Relaxed structures from a DFT study of these cases:
- a regular As-As bond with added 2 F near the interface of Al2O3 on As-terminated In0.5Ga0.5As(001)
- a regular As-As bond near the interface of Al2O3 on As-terminated In0.5Ga0.5As(001)

They can include metastable forms and reference structures, such as a clean host or a free molecule. Learned potentials proposed many of the starting structures, and made any amorphous part.

A periodic cell (Al58As56F2Ga24H4In24O81, charge -1, net moment 1 μB), relaxed in r2SCAN:
249
Lattice="11.849 0 0 0 11.7451 0 -0.5169 -0.4714 31.2563" pbc="T T T"
As 4.252 4.625 0.118
As 8.126 7.36 0.203
As 11.003 10.786 0.168
As 8.226 1.812 0.294
H 5.356 5.652 0.294
As 0.995 0.719 0.403
As 10.769 4.76 0.426
As 0.758 6.469 0.502
As 4.06 9.843 0.574
H 8.995 8.515 0.668
In 6.037 2.735 1.509
In 6.12 8.555 1.577
Ga 9.116 11.694 1.637
In 11.756 8.742 1.688
In 11.783 2.776 1.777
Ga 2.736 5.631 1.82
Ga 9.092 5.784 1.871
Ga 2.77 11.483 1.871
As 4.302 1.349 3.027
As 7.495 4.299 3.104
As 4.277 7.195 3.073
As 7.617 10.161 3.057
As 10.228 1.367 3.328
As 1.587 4.11 3.325
As 10.264 7.331 3.357
As 1.533 9.993 3.352
In 5.93 11.598 4.502
In 5.865 5.719 4.596
Ga 3.026 2.727 4.701
Ga 8.805 2.845 4.665
In -0.004 5.727 4.683
Ga 3.015 8.616 4.703
Ga 8.819 8.732 4.713
In -0.04 11.581 4.73
As 1.611 1.293 6.149
As 7.443 1.327 6.087
As 4.328 4.245 6.14
As 10.184 4.294 6.134
As 7.428 7.219 6.104
As 4.356 10.162 6.089
As 1.601 7.178 6.151
As 10.189 10.143 6.197
In -0.044 2.786 7.56
In 5.888 2.766 7.627
Ga 2.919 5.693 7.592
Ga 8.799 5.762 7.58
In -0.041 8.638 7.617
In 5.875 8.677 7.62
Ga 2.953 11.571 7.603
Ga 8.811 11.629 7.587
As 10.185 1.336 9.032
As 4.257 7.176 9.043
As 4.275 1.306 9.096
As 1.529 4.259 9.051
As 7.451 4.29 9.069
As 10.158 7.201 9.076
As 1.556 10.126 9.069
As 7.462 10.168 9.074
In -0.077 -0.14 10.512
Ga 2.88 2.791 10.521
Ga 8.829 2.809 10.495
In -0.124 5.681 10.526
Ga 2.884 8.607 10.52
In 5.876 -0.146 10.591
In 5.806 5.718 10.557
Ga 8.804 8.699 10.55
As 1.47 1.381 11.976
As 7.467 1.407 12.001
As 4.216 4.231 12.038
As 10.164 4.197 12.029
As 1.461 7.157 11.968
As 7.399 7.215 11.986
As 4.277 10.048 11.966
As 10.178 10.171 12.013
Ga 2.874 -0.167 13.278
Ga 8.732 5.69 13.393
Ga 8.848 -0.025 13.467
In 5.874 2.826 13.547
Ga 2.745 5.654 13.463
In -0.107 8.635 13.467
In -0.101 2.777 13.599
In 5.832 8.627 13.572
As 4.202 1.238 14.769
As 10.036 7.145 14.836
As 1.489 10.239 14.769
As 4.071 7.114 14.893
As 7.484 10.264 14.86
As 7.382 4.408 15.045
As 10.173 1.341 15.141
As 1.443 4.247 15.126
Ga 2.908 8.859 16.232
In 5.686 -0.22 16.341
Ga 8.835 8.77 16.297
Ga 2.833 2.502 16.4
Ga 8.741 2.927 16.499
In 11.561 5.789 16.469
In -0.036 -0.248 16.57
In 5.562 5.721 16.552
As 0.802 7.983 17.473
As 6.635 7.968 17.502
As 4.57 3.559 17.733
H 8.444 0.311 17.799
As 2.157 0.541 17.753
As 7.326 1.344 17.767
As 4.707 9.59 17.825
As 10.682 9.469 17.9
As 9.97 4.55 18.204
H 1.136 7.705 18.926
Al 2.986 3.985 19.412
O 1.391 4.733 19.713
O -0.059 2.047 19.797
Al -0.184 3.829 19.837
O 6.832 5.878 19.805
O 9.66 -0.278 19.91
Al 6.915 7.835 19.914
Al 1.473 1.102 19.998
Al 8.577 5.626 19.991
Al 7.385 1.753 20.203
O 6.937 9.614 20.219
O 4.504 0.323 20.358
O 9.017 2.413 20.392
O 8.751 7.417 20.389
Al 10.361 1.178 20.458
O 2.705 2.481 20.479
O 3.777 5.202 20.533
Al 8.333 10.667 20.619
O 6.003 2.757 20.743
Al 5.632 10.823 20.699
Al 4.396 1.934 20.812
Al 5.433 5.741 20.861
O 7.118 0.168 20.995
Al 2.098 5.896 21.024
O 5.445 7.511 21.097
O 0.922 -0.041 21.207
O 2.62 7.574 21.428
O 11.141 3.948 21.545
O 8.673 4.866 21.606
O 0.357 6.467 21.574
Al 9.797 8.14 21.661
O 11.446 8.905 21.851
Al 9.354 3.189 22.047
O 9.017 9.734 21.971
Al 4.154 8.311 22.051
O 4.725 10.032 22.073
O 10.391 1.346 22.206
Al 0.501 10.467 22.315
O 6.164 5.1 22.375
Al 1.05 7.931 22.376
O 4.287 2.679 22.503
Al 6.131 3.296 22.491
O 1.945 4.842 22.491
Al 0.122 5.071 22.621
O 7.755 2.478 22.676
Al 2.668 3.325 22.897
Al 7.826 5.815 22.895
O 9.194 7.097 23.004
O 1.813 9.516 23.017
Al 11.33 2.101 23.424
O 1.195 2.518 23.376
Al 9.535 10.417 23.482
Al 4.713 10.993 23.64
O 5.812 0.757 23.744
O 11.216 10.832 23.738
O 10.065 3.283 23.761
O 4.039 7.756 23.763
Al 7.447 1.348 23.998
O 8.364 -0.173 24.056
O 1.19 7.406 24.082
O 3.464 0.561 24.153
O 6.968 7.068 24.242
O 6.001 3.185 24.31
O 11.435 5.32 24.295
O 8.17 4.899 24.409
Al 4.578 1.975 24.476
O 6 10.021 24.48
Al 2.49 8.643 24.569
O 3.165 3.357 24.666
Al 8.687 7.497 24.686
O 8.919 9.248 24.722
Al 5.3 7.188 24.871
O 3.646 10.011 24.887
O -0.146 1.461 25.036
Al 9.884 4.589 25.025
Al 7.571 10.336 25.121
Al 6.59 4.604 25.186
Al 1.42 2.44 25.258
O 5.033 5.476 25.347
Al 0.745 6.21 25.331
Al -0.261 -0.232 25.354
Al 2.903 -0.24 25.687
O 7.811 1.602 25.78
Al 3.492 4.667 25.846
O 9.608 6.625 25.885
O 1.222 10.793 25.899
O 2.403 5.985 25.954
Al 5.148 9.837 26.109
O 0.814 3.748 26.203
O 2.35 1.351 26.316
O 4.851 2.053 26.305
O 2.15 8.51 26.342
O 10.183 0.014 26.426
O 9.799 3.474 26.429
O 5.245 8.076 26.395
Al 9.46 1.688 26.547
O 6.951 10.127 26.714
Al 6.504 2.311 26.785
O 6.856 4.037 26.789
O 0.21 6.811 26.904
O 4.295 11.224 26.882
O 11.046 9.265 27.151
Al 10.39 7.571 27.291
Al 0.985 9.567 27.292
O 3.113 3.849 27.425
Al 2.06 7.057 27.505
Al 3.419 2.052 27.581
Al 1.117 3.698 27.924
Al 10.464 10.779 27.947
O 8.685 8.268 27.984
Al 5.261 7.686 28.198
O 9.318 1.877 28.317
Al 9.707 3.653 28.252
O 3.77 6.642 28.311
Al 7.587 9.78 28.341
O 6.585 6.446 28.399
O 0.291 11.148 28.373
O 6.804 2.002 28.459
Al 6.758 4.701 28.489
O 8.54 4.903 28.642
O 4.398 9.272 28.613
O 1.714 2.117 28.667
O 11.358 4.062 28.69
O 1.616 5.39 28.695
O 1.587 8.508 28.694
O 8.888 10.983 28.677
Al 4.653 11.276 28.663
O 5.089 4.108 28.769
Al 3.509 4.97 28.894
Al 8.434 6.737 28.942
O 10.363 6.714 28.897
O 4.374 1.401 28.967
O 6.431 11.196 28.986
Al 7.829 0.683 29.164
F 6.582 8.666 29.244
O 2.815 11.13 29.226
Al 1.378 0.467 29.3
Al -0.111 5.694 29.357
Al 2.891 9.355 29.504
Al 5.569 2.59 29.644
F 6.851 3.819 30.225

A periodic cell (Al58As56F2Ga24H4In24O81, charge -1, net moment 1 μB), relaxed in r2SCAN:
249
Lattice="11.849 0 0 0 11.7451 0 -0.5169 -0.4714 31.2563" pbc="T T T"
H 5.22 5.362 0.335
As 7.957 7.107 0.258
As 1.144 0.695 0.446
As 8.665 1.571 0.36
As 10.677 4.567 0.44
As 0.667 6.254 0.502
As 3.61 9.233 0.544
As 11.282 10.661 0.596
In 5.964 8.482 1.425
In 6.581 2.255 1.758
In 11.735 2.648 1.842
Ga 2.717 5.547 1.792
In 0.188 8.437 1.833
Ga 2.942 11.225 1.776
Ga 9.216 11.527 1.813
Ga 9.055 5.642 1.905
As 4.399 1.192 2.964
As 7.617 9.964 3.012
As 4.323 7.031 3.108
As 1.609 3.991 3.315
As 7.582 4.16 3.265
As 10.272 7.199 3.365
As 1.623 9.939 3.434
As 10.321 1.211 3.492
In 5.973 11.444 4.511
In 5.852 5.577 4.649
Ga 3.082 2.599 4.656
In 0.023 5.586 4.702
Ga 3.073 8.462 4.723
Ga 8.823 8.591 4.719
Ga 8.89 2.72 4.802
In 0.038 11.426 4.881
As 7.471 1.177 6.129
As 7.455 7.08 6.129
As 4.405 10.028 6.118
As 1.703 1.195 6.189
As 4.342 4.086 6.177
As 10.259 4.187 6.226
As 1.62 7.056 6.17
As 10.19 9.988 6.238
In 0.036 2.671 7.613
Ga 2.94 5.57 7.606
Ga 8.836 5.66 7.623
In -0.014 8.505 7.648
In 5.925 8.557 7.647
Ga 3.023 11.459 7.634
Ga 8.839 11.499 7.628
In 5.918 2.63 7.658
As 10.22 1.229 9.049
As 1.573 4.163 9.105
As 7.474 4.183 9.088
As 4.279 7.069 9.054
As 10.183 7.098 9.127
As 1.586 10.024 9.078
As 7.486 10.058 9.118
As 4.313 1.196 9.15
Ga 8.863 2.716 10.506
Ga 2.912 8.512 10.531
In -0.039 11.508 10.526
Ga 2.921 2.697 10.56
In -0.094 5.583 10.563
In 5.831 5.623 10.568
Ga 8.833 8.607 10.587
In 5.912 11.497 10.635
As 1.491 1.296 11.998
As 7.495 1.33 12.022
As 1.486 7.078 11.99
As 7.412 7.131 12.006
As 4.291 9.96 11.993
As 10.204 10.098 12.035
As 10.181 4.109 12.054
As 4.243 4.156 12.069
Ga 2.895 11.503 13.299
Ga 8.751 5.617 13.404
Ga 8.877 -0.088 13.482
Ga 2.768 5.583 13.485
In -0.079 8.568 13.477
In -0.076 2.699 13.616
In 5.905 2.757 13.564
In 5.85 8.548 13.592
As 4.217 1.183 14.782
As 10.049 7.091 14.835
As 1.496 10.182 14.791
As 4.078 7.054 14.92
As 7.501 10.206 14.864
As 1.457 4.184 15.143
As 7.395 4.355 15.059
As 10.187 1.287 15.165
Ga 2.913 8.808 16.246
Ga 8.854 8.72 16.297
In 5.708 11.475 16.34
Ga 2.843 2.442 16.414
Ga 8.757 2.888 16.507
In -0.271 5.747 16.463
In 5.58 5.672 16.568
In -0.03 11.447 16.589
As 0.805 7.938 17.489
As 6.639 7.942 17.491
H 8.452 0.282 17.827
As 2.155 0.497 17.774
As 7.335 1.313 17.769
As 4.567 3.524 17.758
As 4.707 9.56 17.828
As 10.683 9.42 17.913
As 9.955 4.562 18.204
H 1.128 7.648 18.941
Al 2.966 4.026 19.393
O 1.375 4.779 19.699
O -0.073 2.101 19.78
Al -0.201 3.877 19.845
O 6.824 5.909 19.805
O 9.681 -0.253 19.937
Al 6.905 7.877 19.894
Al 1.452 1.15 19.981
Al 8.571 5.661 19.966
Al 7.385 1.782 20.186
O 6.937 9.661 20.19
O 4.513 0.384 20.334
O 9.011 2.441 20.397
O 2.683 2.522 20.447
O 8.731 7.456 20.382
Al 10.371 1.214 20.469
O 3.762 5.259 20.5
Al 8.328 10.71 20.614
O 6.016 2.797 20.727
Al 5.635 10.878 20.669
Al 4.387 2.002 20.761
Al 5.417 5.788 20.843
O 7.119 0.208 20.998
Al 2.084 5.959 20.984
O 5.428 7.562 21.069
O 0.849 0.037 21.196
O 2.589 7.653 21.352
O 0.337 6.518 21.54
O 11.154 3.982 21.57
O 8.681 4.899 21.581
Al 9.763 8.198 21.649
O 11.407 8.965 21.809
Al 4.122 8.388 21.977
O 8.972 9.782 21.991
O 4.725 10.098 22.047
Al 9.34 3.219 22.056
O 10.376 1.422 22.218
Al 1.023 8.004 22.303
Al 0.439 10.53 22.288
O 6.157 5.147 22.361
O 4.274 2.76 22.46
Al 6.119 3.33 22.466
O 1.961 4.94 22.48
Al 0.133 5.137 22.615
O 7.747 2.527 22.695
Al 7.829 5.853 22.841
Al 2.682 3.423 22.898
O 9.152 7.156 22.992
O 1.781 9.596 22.952
Al 11.335 2.209 23.399
O 1.195 2.64 23.362
Al 9.482 10.468 23.502
Al 4.708 11.073 23.609
O 5.803 0.834 23.739
O 3.981 7.832 23.68
O 11.17 10.869 23.731
O 10.044 3.347 23.788
Al 7.432 1.418 24.033
O 1.148 7.498 24.013
O 8.349 -0.108 24.132
O 3.457 0.645 24.132
O 6.911 7.104 24.241
O 5.969 3.257 24.282
O 11.423 5.385 24.287
O 8.147 4.966 24.369
Al 4.576 2.045 24.488
Al 2.454 8.732 24.498
O 5.995 10.116 24.482
O 3.164 3.422 24.676
Al 8.629 7.538 24.675
O 8.877 9.287 24.736
Al 5.222 7.252 24.782
O 3.622 10.089 24.829
O -0.117 1.524 24.981
Al 9.852 4.686 25.027
Al 6.528 4.718 25.076
Al 1.421 2.503 25.239
Al 7.552 10.381 25.18
Al -0.275 -0.152 25.317
O 4.958 5.557 25.294
Al 0.693 6.354 25.282
Al 2.887 -0.175 25.65
O 7.774 1.714 25.825
Al 3.441 4.745 25.862
O 2.319 6.034 25.915
O 9.56 6.665 25.868
O 1.206 10.875 25.875
Al 5.119 9.905 26.07
O 2.349 1.411 26.291
O 4.864 2.116 26.316
O 0.834 3.757 26.254
O 5.099 8.145 26.288
O 2.104 8.565 26.26
O 10.192 0.154 26.413
O 9.737 3.605 26.465
Al 9.435 1.811 26.559
O 6.774 4.199 26.713
Al 6.492 2.445 26.849
O 6.905 10.099 26.759
O 0.144 6.919 26.861
O 4.26 11.26 26.859
O 11.032 9.357 27.111
Al 10.331 7.658 27.276
Al 0.982 9.636 27.253
Al 3.367 2.143 27.545
O 3.235 3.954 27.482
Al 1.983 7.118 27.456
Al 10.47 10.882 27.889
Al 1.022 3.75 27.972
Al 5.093 7.746 28.035
O 8.704 8.373 27.964
O 3.685 6.702 28.218
O 9.248 1.992 28.324
Al 9.593 3.781 28.305
Al 6.691 5.047 28.258
O 6.553 6.789 28.337
Al 7.609 9.898 28.421
O 0.293 11.205 28.377
Al 4.671 -0.361 28.619
O 6.782 2.253 28.571
O 1.528 5.474 28.636
O 1.646 8.609 28.619
O 1.678 2.17 28.65
O 11.265 4.147 28.707
O 8.387 5.032 28.728
O 4.571 9.325 28.662
O 8.929 11.101 28.67
O 6.442 -0.348 28.902
O 4.331 1.504 28.902
O 10.326 6.802 28.909
O 5.234 4.414 28.97
Al 3.454 5.097 28.977
Al 8.41 6.967 29.084
Al 7.851 0.833 29.185
O 2.88 11.173 29.21
Al 1.415 0.493 29.293
Al -0.155 5.773 29.363
Al 2.973 9.391 29.519
Al 5.383 2.751 29.598
F 7.13 9.005 29.799
H 10.295 10.018 30.43
F 6.147 3.01 31.084
As 3.455 4.111 31.236

A periodic cell (Al58As56F2Ga24H4In24O81), relaxed in r2SCAN:
249
Lattice="11.849 0 0 0 11.7451 0 -0.5169 -0.4714 31.2563" pbc="T T T"
As 4.194 4.556 0.143
As 7.705 1.044 0.245
As 7.935 7.158 0.227
As 1.063 0.714 0.442
As 10.721 4.686 0.437
H 5.335 5.535 0.379
As 0.746 6.332 0.526
As 3.658 9.346 0.605
As 11.095 10.77 0.612
In 6.026 8.559 1.393
In 6.029 2.627 1.594
In 11.776 2.742 1.824
Ga 8.985 5.704 1.831
In 0.041 8.502 1.822
Ga 2.835 11.28 1.829
Ga 2.761 5.572 1.863
Ga 9.018 11.631 1.855
As 4.25 1.224 3.047
As 4.31 7.121 3.106
As 7.549 10.005 3.092
As 7.506 4.186 3.161
As 10.229 1.335 3.398
As 1.583 4.048 3.361
As 10.187 7.221 3.363
As 1.524 9.949 3.426
In 5.89 11.498 4.529
In 5.813 5.607 4.619
Ga 2.985 2.607 4.725
In -0.049 5.634 4.705
Ga 3.005 8.498 4.723
Ga 8.773 2.765 4.758
Ga 8.761 8.616 4.754
In -0.074 11.484 4.804
As 7.41 1.22 6.124
As 7.394 7.093 6.136
As 4.328 10.062 6.118
As 1.576 1.207 6.198
As 4.296 4.123 6.166
As 10.172 4.211 6.192
As 1.564 7.089 6.17
As 10.142 10.036 6.227
In -0.059 2.705 7.614
Ga 2.893 5.593 7.599
Ga 8.78 5.678 7.623
In -0.062 8.548 7.643
In 5.856 8.584 7.64
Ga 2.937 11.476 7.629
Ga 8.778 11.532 7.621
In 5.864 2.671 7.663
As 4.228 7.087 9.05
As 4.253 1.215 9.123
As 10.161 1.245 9.053
As 1.516 4.184 9.084
As 7.433 4.204 9.093
As 10.14 7.121 9.107
As 1.536 10.041 9.088
As 7.438 10.075 9.101
Ga 2.871 2.713 10.541
Ga 8.815 2.728 10.512
Ga 2.869 8.525 10.533
In -0.086 11.529 10.527
In -0.135 5.609 10.553
In 5.79 5.644 10.567
Ga 8.791 8.621 10.573
In 5.862 11.518 10.616
As 1.461 1.307 11.988
As 7.456 1.334 12.015
As 10.154 4.119 12.042
As 4.209 4.159 12.05
As 1.452 7.086 11.989
As 7.383 7.141 11.998
As 4.26 9.969 11.981
As 10.168 10.101 12.023
Ga 2.871 11.512 13.289
Ga 8.726 5.621 13.394
Ga 8.848 -0.09 13.472
Ga 2.747 5.584 13.472
In -0.111 8.579 13.475
In -0.098 2.709 13.607
In 5.874 2.767 13.557
In 5.826 8.559 13.586
As 4.203 1.179 14.774
As 10.029 7.087 14.827
As 1.484 10.182 14.78
As 4.064 7.049 14.907
As 7.483 10.204 14.86
As 10.18 1.274 15.145
As 1.456 4.176 15.129
As 7.384 4.35 15.051
Ga 2.904 8.802 16.236
Ga 8.839 8.716 16.29
In 5.693 11.471 16.341
Ga 2.845 2.436 16.416
In -0.265 5.74 16.433
Ga 8.755 2.866 16.485
In 5.57 5.669 16.559
In -0.03 11.442 16.586
As 0.802 7.927 17.467
As 6.628 7.933 17.489
As 4.586 3.507 17.749
H 8.456 0.262 17.813
As 2.175 0.476 17.766
As 7.339 1.296 17.764
As 4.695 9.551 17.825
As 10.681 9.409 17.898
As 10.01 4.504 18.165
H 1.128 7.631 18.917
Al 3.013 3.998 19.413
O 1.424 4.754 19.709
O -0.024 2.06 19.764
Al -0.146 3.835 19.838
O 6.862 5.883 19.794
Al 8.618 5.63 19.869
Al 6.928 7.848 19.892
O 9.725 11.416 19.939
Al 1.498 1.114 19.988
Al 7.425 1.746 20.183
O 6.956 9.63 20.19
O 8.771 7.414 20.345
O 4.543 0.361 20.356
O 9.071 2.35 20.373
Al 10.442 1.132 20.454
O 2.728 2.493 20.477
O 3.815 5.223 20.527
Al 8.354 10.671 20.616
Al 5.661 10.85 20.683
Al 4.438 1.981 20.79
O 6.068 2.769 20.751
Al 5.471 5.76 20.855
O 7.153 0.175 21.003
Al 2.128 5.929 21.006
O 5.466 7.53 21.096
O 0.83 -0.005 21.177
O 8.807 4.798 21.448
O 2.622 7.621 21.384
O 11.237 3.919 21.567
O 0.375 6.473 21.567
Al 9.757 8.155 21.64
O 11.405 8.906 21.831
Al 9.428 3.121 22.02
Al 4.157 8.36 22.011
O 8.978 9.733 21.993
O 4.753 10.077 22.065
O 10.424 1.381 22.207
Al 1.042 7.965 22.328
Al 0.431 10.488 22.281
O 6.28 5.125 22.35
O 4.331 2.747 22.486
Al 6.183 3.296 22.504
O 2.013 4.906 22.498
Al 0.19 5.079 22.63
O 7.815 2.496 22.703
Al 8 5.677 22.708
Al 2.721 3.382 22.898
O 9.04 7.127 22.969
O 1.782 9.578 22.952
Al 11.395 2.157 23.39
O 1.243 2.586 23.354
Al 9.499 10.357 23.526
Al 4.731 11.082 23.619
O 5.858 0.852 23.746
O 3.987 7.834 23.721
O 11.174 10.818 23.739
O 10.117 3.307 23.768
Al 7.52 1.35 24.016
O 1.155 7.495 24.05
O 8.38 -0.2 24.152
O 3.51 0.66 24.154
O 6.014 3.342 24.309
O 8.26 4.961 24.3
O -0.377 5.361 24.298
Al 4.632 2.078 24.489
Al 2.45 8.749 24.514
O 5.991 10.1 24.492
O 6.84 6.912 24.629
O 3.165 3.387 24.684
Al 8.586 7.394 24.723
O 8.851 9.163 24.722
O 3.625 10.101 24.836
Al 5.113 7.224 24.92
O -0.074 1.489 24.982
Al 9.917 4.635 25.013
Al 6.558 4.934 25.007
Al 1.464 2.472 25.248
Al 7.561 10.286 25.175
Al -0.255 -0.185 25.311
O 4.86 5.524 25.324
Al 0.701 6.355 25.325
Al 2.913 -0.168 25.663
O 7.854 1.733 25.775
Al 3.396 4.7 25.879
O 9.628 6.625 25.895
O 1.231 10.868 25.881
O 2.319 6.027 25.976
Al 5.119 9.907 26.084
O 2.385 1.4 26.333
O 4.905 2.141 26.311
O 0.876 3.728 26.267
O 2.109 8.56 26.28
O 10.223 0.135 26.414
O 4.987 8.172 26.377
O 9.787 3.584 26.463
Al 9.491 1.799 26.552
O 6.839 4.32 26.635
Al 6.554 2.565 26.698
O 6.921 10.004 26.751
O 0.182 6.891 26.937
O 4.271 11.259 26.885
O 11.059 9.342 27.114
Al 10.363 7.638 27.307
Al 1.006 9.638 27.268
O 3.234 3.921 27.507
Al 2.023 7.131 27.489
Al 3.443 2.123 27.564
Al 10.497 10.867 27.887
Al 1.068 3.72 27.992
O 8.751 8.367 28.008
Al 5.094 7.776 28.119
Al 6.722 5.101 28.21
O 9.311 1.977 28.334
Al 9.621 3.79 28.289
O 3.696 6.703 28.312
O 6.865 2.28 28.412
O 6.571 6.833 28.351
Al 7.642 9.88 28.404
O 0.315 11.191 28.388
Al 4.704 -0.346 28.64
O 1.677 8.628 28.647
O 1.714 2.158 28.696
O 11.295 4.135 28.705
O 8.415 5.043 28.71
O 1.59 5.403 28.729
O 8.956 11.105 28.666
O 6.488 -0.332 28.774
O 4.583 9.357 28.754
O 4.423 1.537 28.942
O 5.265 4.419 28.906
Al 3.503 5.049 28.976
O 10.362 6.79 28.952
Al 7.878 0.856 29.053
Al 8.454 6.957 29.123
O 2.9 11.215 29.245
Al 1.419 0.496 29.302
Al -0.12 5.748 29.376
Al 5.571 2.775 29.538
Al 2.975 9.435 29.56
F 7.121 9.07 29.808
H 10.185 10.063 30.435
F 6.55 3.246 30.859
